[LDA] CdIn2SnO6 (space group P-6m2) (remark: doubtful: it includes the strain energy of another functional's geometry): E_f = -1.5 eV per atom
[MS2] hexagonal TaWCo6 (space group P-6m2, #187), ferromagnetic configuration (remark: doubtful): E_f = -0.2 eV per atom
[PBE+D3] rhombohedral Ag2BiPO6 (space group R3, #146) (remark: doubtful: it includes the strain energy of another functional's geometry): E_f = -0.9 eV per atom
[SCAN] Hf4Ti3N7 (space group C2/m) (remark: doubtful: it includes the strain energy of another functional's geometry): E_f = -2.0 eV per atom